First-principles data

At the optB88-vdW level, TiHfPtSe6 (space group No. 149) (remark: without LO-TO splitting) shows a highest zone-center phonon frequency of 235 cm-1.